{"compound": "Hf2S3Se", "space_group": "P3m1", "method": "r2SCAN+rVV10", "remark": "doubtful: it includes the strain energy of another functional's geometry", "formation energy [eV/atom]": -1.8}
{"compound": "TiSiC2", "space_group": "No. 156", "method": "PBEsol", "formation energy [eV/atom]": -0.1}
{"compound": "delta′-NbN", "space_group": "No. 194", "method": "PBE", "formation energy [eV/atom]": -1.0, "measured": "NbN (phase not stated): formation enthalpy -56.2 kcal/mol, or -1.22 eV/atom (298 K)"}
{"compound": "AgHg2InSe4", "space_group": "Cm", "method": "PBE", "formation energy [eV/atom]": -0.3}
{"compound": "NaBaTiNbO6", "space_group": "No. 216", "method": "MACE-MPA-0+D3(BJ) (machine-learned potential)", "formation energy [eV/atom]": -2.9}
{"compound": "ScNbC2", "space_group": "No. 123", "method": "PBEsol", "formation energy [eV/atom]": -0.7}
{"compound": "BaCuGaP2", "space_group": "No. 119", "method": "PBE", "remark": "doubtful: it includes the strain energy of another functional's geometry", "formation energy [eV/atom]": -0.6}
{"compound": "TiTaRu2", "space_group": "P4/mmm", "method": "PBEsol", "remark": "doubtful: it includes the strain energy of another functional's geometry", "formation energy [eV/atom]": -0.5}